Crystal	Space group	Method	Calculated energy gap [eV]
Cs2PtC2	P-3m1, trigonal	PBEsol	1.1